DFT results

DFT (PBE) gives K2Ba2Cu3F12 in C2/m an atomic volume of 15.8 Å3/atom.

r2SCAN+U gives CsKVF<sub>7</sub> in Cmme (remark: the crystal is unstable) an energy required to liberate one F<sub>2</sub> molecule of 1.83 eV per molecule.

DFT (r2SCAN) predicts that GdMg<sub>7</sub>Rh<sub>2</sub> in P2/m has a heat of formation of -0.26 eV per atom.

DFT (r2SCAN) predicts that Ti<sub>3</sub>CuC in Pm-3m has a compression modulus of 167 GPa.

DFT (r2SCAN) predicts that ZrNi3 in P63/mmc has a density of 8.66 g/cm³, an E<sub>coh</sub> per atom of 5.35 eV per atom and a density of states at the Fermi level of 0.177 per eV per atom.

hybrid DFT (HSE06) predicts that BaHf(BO<sub>3</sub>)<sub>2</sub> in R-3 has a calculated band gap of 6.62 eV.

DFT (r2SCAN) predicts that Ca2ThMn4Si4 in I4/mmm has a max. atomic moment of 3.48 Bohr magnetons, a net magnetization of 0.00 T, a spin polarization ratio at the Fermi energy (absolute value) of 0.0 % and an energy by which FM order is favored over the best competing order of -170 meV per magnetic atom.

DFT (r2SCAN) gives Pd<sub>2</sub>AgSn<sub>6</sub> in Immm a compression modulus of 79 GPa.

r2SCAN+U+rVV10 predicts that Cs<sub>2</sub>LiMnCl<sub>6</sub> in C2/m has an atomic volume of 26.5 Å3/atom.

r2SCAN+rVV10 predicts that NaAgI<sub>2</sub> in P3m1 has a magnetization M of 0.00 μB per atom.

hybrid DFT (HSE06) predicts that MoH<sub>2</sub>S<sub>2</sub> in P-6m2 has a calculated band gap of 1.99 eV.

DFT (r2SCAN) gives LiScBr<sub>2</sub> in P6<sub>3</sub>/mmc a modulus of rigidity (G) of 31.2 GPa and a Young's modulus of 75 GPa.

DFT (r2SCAN) gives Dy<sub>2</sub>SeS<sub>2</sub> in P-3m1 (remark: 4f moments left out) a magnetization M of 0.00 μB per atom.

r2SCAN+rVV10 gives Li<sub>2</sub>Al<sub>2</sub>SeSCl<sub>4</sub> in P2/c a magnetization M of 0.00 μB per atom.

DFT (r2SCAN) predicts that ScMo<sub>2</sub>N<sub>4</sub> in Pnnm has a modulus of rigidity (G) of 143 GPa and a Young's modulus of 356 GPa.

r2SCAN+rVV10 gives Rb<sub>3</sub>AlO<sub>3</sub> in C2/m a density of 4.13 g/cm³, an energy above the convex hull of competing phases of -62 meV atom⁻¹ and an E<sub>coh</sub> per atom of 4.28 eV per atom.

hybrid DFT (HSE06) gives GaVO<sub>4</sub> in I4<sub>1</sub>md a calculated smallest direct band-gap energy E<sub>g</sub>,dir of 2.05 eV.

DFT (PBE) gives NiGa in P2<sub>1</sub>3 a calculated band gap of 0.00 eV.

GW (G0W0@r2SCAN) predicts that CsRbO in Pnma (start: r²SCAN) has a calculated band gap of 1.78 eV.

DFT (r2SCAN) predicts that KCaP in P-6m2 (non-spin-polarized) has an atomic volume of 34.3 Å3/atom.

r2SCAN+U predicts that TlCrCl<sub>3</sub> in I4/mcm has a max. atomic moment of 3.47 Bohr magnetons, a net magnetization of 0.37 T and an energy by which FM order is favored over the best competing order of 8.4 meV per magnetic atom.

hybrid DFT (HSE06) predicts that Ba<sub>2</sub>BiTe in P6<sub>3</sub>/mmc has a calculated band gap of 1.07 eV.

DFT (r2SCAN) predicts that Ca4Au3In in Im-3m has an atomic volume of 24.6 Å3/atom.

an optimally tuned hybrid (PBE-based, with a spin-orbit correction) gives LiBaAgS<sub>2</sub> in I-4m2 a calculated difference between the minimum direct gap and the fundamental gap with the optimally tuned hybrid functional of 0.00 eV.